r2SCAN meta-GGA gives diffusion of fluorine along the Σ5 (310)[001] symmetrical tilt grain boundary in body-centered cubic molybdenum (remark: this method missed its lab check) a segregation energy, E_seg, with respect to the most stable bulk site in Mo (negative for attraction) of -2.37 eV.